Simulation summary

CCSD(T)//ωB97X-D3(BJ) predicts that gaseous YCl3(C2H4) (name: trichloro(ethylene)yttrium) (remark: not checked against measurements) has a vertical IE of 11.24 eV, a vertical electron affinity of 0.77 eV, an EA_ad of 1.79 eV and an E(neutral) − E(anion) at the anion's equilibrium geometry of 2.61 eV.

PBE0-D3(BJ)//ωB97X-D3(BJ) predicts that gaseous MoOF2 (name: difluorooxomolybdenum) (remark: not checked against measurements) has a vertical IE of 10.10 eV, an IP_ad of 9.57 eV, a vertical electron affinity of 1.47 eV, an EA_ad of 1.55 eV and an E(neutral) − E(anion) at the anion's equilibrium geometry of 1.66 eV.